the homogeneous gas-phase protolytic reaction between Ta(CH3)Cl2F2 and HF producing TaCl2F3 and CH4 was studied in ωB97X-D3(BJ), where its reaction entropy at 298 K and 1 bar equals -18.6 J/(mol K) and its zero-point contribution to the reaction enthalpy equals 6.5 kJ/mol.
The band of the wag of NH2 bonded to Hf and N (mixed with the bend of OH bonded to Hf and Si; one mode per cell) at the reacting site after the step O-HfCl3* + N2H4 → O-HfCl2(NHNH2)* + HCl (earlier: HfCl4 binds at O-H and loses Cl as HCl) on α-cristobalite SiO2(101) with 4.9 single silanols per nm² (1.6 nm² cell) was studied in DFT (PBEsol) (remark: such values missed their lab check in r2SCAN+rVV10; another conformer than in r2SCAN+rVV10; the product may have lower forms), where its harmonic wavenumber equals 1043 cm-1.
zinc blende BeO with Zn on 4.17% of the cation sites (stress-free, one quasi-random Be46Zn2O48 cell) was studied in r2SCAN+rVV10, where its effective coordination number of Be equals 4.0, its mean bond length of Be equals 1.647 Å, its effective coordination number of Zn equals 4.0, its mean bond length of Zn equals 1.881 Å, its effective coordination number of O equals 3.9 and its mean bond length of O equals 1.650 Å.
Within r2SCAN meta-GGA, an added Ag atom in a-Ga2O3 (total cell charge +1, mean over cells of the lowest-energy site) (remark: this method missed its lab check; a learned potential made the glass) is found to have a distance from Ag to its nearest atom of 2.23 Å.
Within DFT (PBEsol), the B step (close-packed, with a triangular microfacet) on the Ti-ended (111) surface of TiN (Fm-3m) (unreconstructed, one layer high, from the vicinal (332) surface with terraces 13.8 Å wide, second lowest-energy edge termination in PBEsol at midway chemical potentials, whose least coordinated atom is Ti with 2 neighbours, with 0.33 fewer N atoms per period than the crystal and its terraces would have) (remark: such dipoles came out smaller than the few measured ones) is found to have a step dipole moment per period (positive if it lowers the work function) of 0.512 D.
Within r2SCAN+rVV10, hydroxylated monoclinic ZrO2(001), with 7.5 bridging OH per nm², after replacing 7.5 OH per nm² by Br (1.07 nm² cell) is found to have a shift of the vacuum level from the unmodified surface (against the potential deep in the slab) of 0.98 eV.
The reaction Si-O + NH3 → Si-NH2 + H-O of one molecule with one Si-O bond in non-crystalline TiSi2O6 (one site chosen for a low-lying TS, bond length 1.64 Å, attacked Si neighbors: 4 O, leaving O neighbors: 1 Si + 1 Ti, Si–O–Ti angle: 140°) was studied in r2SCAN+rVV10 (remark: a learned potential made the glass), where its zero-point correction to the reaction energy (from the free gas and the empty glass) equals 0.06 eV.
Within r2SCAN meta-GGA, a Zn atom (bonded to 4 O; 3.99 Å from the defect) at interstitial H (charge -1; as H on metal; nearest metals Zn at 1.7 Å, Ga at 1.7 Å, Ga at 3.2 Å, Ga at 3.3 Å and Ga at 3.4 Å) in a-GaZnO (Ga:Zn = 2:1) (remark: such values missed their lab check; a learned potential made the glass; usually not the lowest form at this charge; includes a lasting rearrangement of the glass) is found to have a quadrupole coupling C_Q of ⁶⁷Zn of 20.9 MHz and a field-gradient asymmetry η of 0.73.
Within HISS, Co on Mg's site in MgO (Fm-3m) (net spin 1 μB at charge +2 and 0 μB at charge +1) (remark: the spin is unsure; this method missed its lab check) is found to have a transition level above valence band (+2/+1) of 0.66 eV and a transition level below conduction band (+2/+1) of 7.16 eV.
a regular O atom (as a self-trapping site) near the interface of SiO2 on the polar faces of 4H-SiC (1.0 Å into the amorphous SiO2 from interface 1, the Si face, (0001), of 4H-SiC against SiO2, at a site bonded to 2 Si, Fermi level at the VBM of 4H-SiC) was studied in HSE06 hybrid DFT (remark: one site in one model; not checked against measurements), where its formation energy from the neutral site as built (charge 0) equals 0.00 eV.
Within binary-encounter-Bethe (BEB) theory on G0W0 levels//ωB97X-D3(BJ), gaseous CHCl2Br (name: bromodichloromethane) (remark: not checked against measurements) is found to have a total electron-impact ionization cross section at 100 eV of 12.5 Å², a total electron-impact ionization cross section at 200 eV of 9.57 Å², a total electron-impact ionization cross section at 500 eV of 5.45 Å² and a total electron-impact ionization cross section at 1000 eV of 3.26 Å².
Within HSE06 hybrid DFT, a Ga vacancy defect adjacent to S on the As site (v_Ga–S_As) in GaAs (gallium arsenide) (charge -1, spin 1/2, about Cs symmetry, nucleus: Ga with 4 As at 2.44 to 2.47 Å, 2.44 Å from the atom with the most spin, mean of 2 alike) (remark: the isotropic part lacks core polarization) is found to have an isotropic ⁶⁹Ga hyperfine coupling a of -35.1 MHz and an axial ⁶⁹Ga hyperfine coupling b (A∥ = a + 2b) of 1.95 MHz.